{"compound": "Ba3Pd7In2", "space_group": "R-3m", "method": "r2SCAN", "mean Bader charge on barium atoms [e]": 1.20, "mean Bader charge on palladium atoms [e]": -0.63, "mean Bader charge on indium atoms [e]": 0.39}
{"compound": "AuIn2S3Cl", "space_group": "R-3m", "method": "r2SCAN", "effective mass of conduction electrons within the a–b plane [m_e]": 0.092, "electron effective mass along c [m_e]": 0.33}
{"compound": "Ir1 Ta2 Ti1", "space_group": "Ama2", "method": "r2SCAN", "D(EF) with spin-orbit interaction [per eV per atom]": 0.62, "cohesive energy Ec including the spin-orbit interaction [eV/atom]": 7.12}
{"compound": "Fe4 Pd5 Rh2", "space_group": "C2/m", "method": "r2SCAN", "Fe–Fe nearest-neighbor distance [angstrom]": 2.54, "closest Fe–Rh contact distance [angstrom]": 2.55, "closest Fe–Pd contact distance [angstrom]": 2.60}
{"compound": "Ge1 O6 Pd2", "space_group": "Pnnm", "method": "r2SCAN", "Pd 4d orbital occupancy per atom": 7.9, "barycentre of the filled part of the Pd 4d band referenced to the valence band edge Ev [eV]": -4.08, "Ge 4s orbital occupancy per atom": 0.6, "barycentre of the filled part of the Ge 4s band referenced to the valence band edge Ev [eV]": -7.86, "Ge 4p orbital occupancy per atom": 0.9, "barycentre of the filled part of the Ge 4p band referenced to the valence band edge Ev [eV]": -5.33}
{"compound": "Au1 Ga8 Zn2", "space_group": "C2/m", "method": "r2SCAN", "450 nm reflectance [%]": 75, "550 nm reflectance [%]": 75, "633 nm reflectance [%]": 75, "650 nm reflectance [%]": 76}
{"compound": "Br3 I1 Sc2", "space_group": "C2/m", "method": "r²SCAN+rVV10 shifted to the HSE06 gap", "refractive index in the long-wavelength limit": 3.05, "high-frequency relative permittivity": 9.32, "refractive index n (λ = 589 nm)": 2.27, "Δn(λ → ∞)": 1.658, "birefringence value (Δn) at λ = 589 nm": 0.748, "lowest photon energy with direct absorption coefficient α_dir ≥ 1 μm⁻¹ [eV]": 0.65}
{"compound": "Rh2HfIn", "space_group": "Fm-3m", "method": "r2SCAN", "normalized volume derivative of the magnetic moment, (V/M)(dM/dV)": 6.10, "bulk modulus under hydrostatic loading [GPa]": 188}
{"compound": "Cs1 Cu1 H6 Pt1", "space_group": "P312", "method": "r2SCAN", "ab-plane hole mass [m_e]": 0.61, "c-axis hole mass mh,c [m_e]": 8.1}
{"compound": "Cs1 F6 Hf1 In1", "space_group": "P312", "method": "r2SCAN", "electron effective mass m* [m_e]": 1.30}
{"compound": "Au1 Fe2 La5", "space_group": "I4/mcm", "method": "r2SCAN", "D(EF) with spin-orbit interaction [per eV per atom]": 0.91}
{"compound": "ScMgTl2", "space_group": "P4/mmm", "method": "r2SCAN", "mean Bader charge on scandium atoms [e]": 1.40, "mean Bader charge on magnesium atoms [e]": 1.40, "mean Bader charge on thallium atoms [e]": -1.40}
{"compound": "LaYNi2B2N2", "space_group": "P4mm", "method": "r2SCAN", "incompressibility [GPa]": 173}
{"compound": "Pd1 Sn1 U1", "space_group": "P63/mmc", "method": "r2SCAN", "U 6d orbital occupancy per atom": 2.8, "normalized first moment of the occupied U 6d projected density of states about EF [eV]": -3.06, "U 5f orbital occupancy per atom": 3.0, "normalized first moment of the occupied U 5f projected density of states about EF [eV]": -0.90, "Pd 4d orbital occupancy per atom": 9.2, "normalized first moment of the occupied Pd 4d projected density of states about EF [eV]": -3.53}
{"compound": "Ge1 Mn1 Nb1", "space_group": "P-62m", "method": "r2SCAN", "plasma energy ħω_p [eV]": 2.30, "vF,rms [×10⁵ m/s]": 2.31, "resistivity–mean free path product (ρλ) [×10⁻¹⁶ Ω m²]": 24.1, "lowest Drude plasma frequency [eV]": 2.16, "Drude plasma energy (maximum over directions) [eV]": 2.37, "electrical resistivity times electron mean free path (ρ·λ) for transport along the best axis [×10⁻¹⁶ Ω m²]": 23.9}
{"compound": "La2Pd2Pt4P", "space_group": "I4/mmm", "method": "r2SCAN", "unscreened Drude plasma energy [eV]": 4.05, "smallest principal Drude plasma energy ħω_p [eV]": 2.46, "lowest plasmon energy [eV]": 11.27, "Q_LSP (−ε′/ε″) at 633 nm": 0.12, "solar absorptance of an opaque sample [%]": 45, "daylight transmission at 10 nm thickness [%]": 34}
{"compound": "Br8 Cs1 Li2 Os1", "space_group": "P-1", "system": "189Os Mössbauer resonance", "method": "r²SCAN+rVV10", "osmium isomer shift δIS (rel. to Ir-189 source) [mm/s]": 0.42}
{"compound": "LiCrBO3", "space_group": "P-1", "method": "r²SCAN+U", "Cr 3d orbital occupancy per atom": 4.4, "barycentre of the filled part of the Cr 3d band referenced to the valence band edge Ev [eV]": -1.59, "B 2p orbital occupancy per atom": 1.0, "barycentre of the filled part of the B 2p band referenced to the valence band edge Ev [eV]": -6.99, "O 2p orbital occupancy per atom": 5.1, "barycentre of the filled part of the O 2p band referenced to the valence band edge Ev [eV]": -5.30}
{"compound": "Ag2 Mn1 P2 S6", "space_group": "C2/c", "method": "r²SCAN+rVV10", "elastic stiffness constant C46 [GPa]": -0.4}
{"compound": "PtSeCl", "space_group": "P42/mmc", "method": "r2SCAN", "Pt 5d orbital occupancy per atom": 8.5, "normalized first moment of the occupied Pt 5d projected density of states about EF [eV]": -4.07, "Se 4p orbital occupancy per atom": 4.1, "normalized first moment of the occupied Se 4p projected density of states about EF [eV]": -4.67, "Cl 3p orbital occupancy per atom": 5.4, "normalized first moment of the occupied Cl 3p projected density of states about EF [eV]": -4.53}
{"compound": "Ir1 Pt1 Sr6", "space_group": "Amm2", "method": "r²SCAN+rVV10", "ε2 at 3 eV excluding the intraband (Drude) term": 5.7, "ε2 at 5 eV excluding the intraband (Drude) term": 3.2}
{"compound": "Ba1 F6 Na1 Pd1", "space_group": "C2", "method": "r2SCAN", "mean Bader charge on sodium atoms [e]": 0.90, "mean Bader charge on barium atoms [e]": 1.77, "mean Bader charge on palladium atoms [e]": 1.61, "mean Bader charge on fluorine atoms [e]": -0.71}
{"compound": "Bi2 Ce1 Cu2 O4 S2", "space_group": "I4/mmm", "method": "r2SCAN", "Bader volume averaged over Ce sites [Å^3]": 15.3, "Bader volume averaged over Bi sites [Å^3]": 18.7, "Bader volume averaged over Cu sites [Å^3]": 12.2, "Bader volume averaged over O sites [Å^3]": 12.6, "Bader volume averaged over S sites [Å^3]": 22.2}
{"compound": "Eu1 O6 Ru1 Sr2", "space_group": "P21/c", "method": "r²SCAN shifted to the HSE06 gap", "refractive index at 589 nm for light polarized along b": 2.41, "index of refraction for a-polarized light (589 nm)": 2.42, "RI (λ = 589 nm, ⊥ ab plane)": 2.52}